{"compound": "(0001) face of β-Si3N4 bearing 6.0 NH2 and 6.0 NH per 100 Å²", "system": "reaction N-SiH2I* + H → N-SiH2* + HI (ligand's removal by a hydrogen atom; following N-H* + SiH2I2 → N-SiH2I* + HI; the grafted Si is bonded to one NH of the surface), cell area 1.50 nm²", "method": "HSE06-D3(BJ)//r2SCAN+rVV10", "remark": "the saddle may be that of another motion", "theoretical thin-slab Eg at the TS including surface states [eV]": 2.54}
{"compound": "single-silanol-terminated (101) surface of α-cristobalite SiO2 with a hydroxyl density of 4.9 nm⁻²", "system": "etch step (*O)3Si(CH3) + HCl(g) → (*O)3SiCl + CH4(g) (HCl replacing CH3), cell area 1.63 nm²", "method": "HSE06-D3(BJ)//r2SCAN+rVV10", "theoretical band gap of the thin slab before the reaction step, including surface states [eV]": 7.57, "energy of the highest occupied state of the initial slab, referenced to vacuum [eV]": -8.83, "lowest unoccupied level of the slab relative to the vacuum level before reaction [eV]": -1.27, "theoretical Eg of the thin slab at the TS, surface states included [eV]": 6.02, "theoretical Eg (thin slab with surface states, after the step, any gaseous product desorbed) [eV]": 7.47, "vacuum-aligned highest occupied level of the product slab, free of gaseous products [eV]": -8.91}
{"compound": "Si(100)-(2×1), with one Cl on each dimer atom", "system": "etch step (*Si)2(*SiCl)SiCl + MeOH(g) → (*Si)2(*SiCl)Si(OCH3) + HCl(g) (MeOH replacing Cl), 1.18 nm² cell", "method": "HSE06-D3(BJ)//r2SCAN+rVV10", "remark": "its k-points omit Γ, so the gap may be too wide", "theoretical band gap of the thin slab before the reaction step, including surface states [eV]": 1.95, "energy of the highest occupied state of the initial slab, referenced to vacuum [eV]": -6.55, "lowest unoccupied level of the slab relative to the vacuum level before reaction [eV]": -4.60, "theoretical Eg of the thin slab at the TS, surface states included [eV]": 1.94, "theoretical Eg (thin slab with surface states, after the step, any gaseous product desorbed) [eV]": 1.95, "vacuum-aligned highest occupied level of the product slab, free of gaseous products [eV]": -6.24}